DFT results

* C4* (star) → CCC* + C* on Ir(111), star-C4: three bare carbon atoms around a fourth: harmonic transition-state theory on rev-vdW-DF2 (remark: this method missed its lab check on barriers) log₁₀ of the forward rate constant kf (s⁻¹) at 200 °C 5.9, log₁₀ of the forward rate constant kf (s⁻¹) at 300 °C 7.2, log₁₀ of the forward rate constant kf (s⁻¹) at 400 °C 8.2, lg(k_rev/s⁻¹) at 300 °C, site-normalised, unit coverages 3.8
* reaction Ti(N(CH3)2)3* → Ti(N(CH3)2)2* + N(CH3)2* on Si-terminated TiSi(210) (axes b < c < a): harmonic transition-state theory on RPBE//rev-vdW-DF2 log₁₀ of the forward rate constant kf (s⁻¹) at 200 °C 7.5, log₁₀ of the forward rate constant kf (s⁻¹) at 300 °C 8.7, log₁₀ of the forward rate constant kf (s⁻¹) at 400 °C 9.5, lg(k_rev/s⁻¹) at 300 °C, site-normalised, unit coverages 12.4